baddeleyite-type hafnium(IV) oxide, Sc(Hf)–Lu(Hf) pair, charge -1, spin 1/2, about C1 symmetry, nucleus: O with 2 Hf at 2.03 to 2.12 Å and 1 Sc at 2.06 Å, 2.73 Å from the atom with the most spin by HSE06 hybrid DFT (remark: this charge is never the stable one) → oxygen-17 hyperfine interaction tensor eigenvalue closest to zero -0.78 MHz, ¹⁷O HFC principal value Aii (second largest in magnitude) -1.17 MHz, principal component of A(¹⁷O) with the largest absolute value -30.1 MHz, core-polarization contribution to the ¹⁷O isotropic hyperfine coupling constant 8.11 MHz